{"formula": "monoclinic Fe1 Nb4 Se20 V3", "sg": "Pm, #6", "xc": "r2SCAN+rVV10", "formation energy [eV/atom]": -0.77}
{"formula": "orthorhombic Ga1 Lu1 Pd1", "sg": "Pnma, #62", "xc": "r2SCAN meta-GGA", "reflectance (450 nm) [%]": 41, "reflectance (550 nm) [%]": 57, "reflectance (633 nm) [%]": 62, "reflectance (650 nm) [%]": 61}
{"formula": "cubic Ga1 Ir1 Mg1 Pt1", "sg": "F-43m, #216", "xc": "r2SCAN meta-GGA", "mean Bader basin volume (Mg) [Å³]": 4.7, "mean Bader basin volume (Ir) [Å³]": 21.3, "mean Bader basin volume (Pt) [Å³]": 20.9, "mean Bader basin volume (Ga) [Å³]": 10.8}
{"formula": "rhombohedral Ag4 Ba1 Mg1 Zn2", "sg": "R-3m, #166", "xc": "r2SCAN meta-GGA", "states at the Fermi level per eV per atom of its element (Ba 5d)": 1.11, "states at the Fermi level per eV per atom of its element (Ag 4d)": 0.037, "states at the Fermi level per eV per atom of its element (Zn 3d)": 0.006}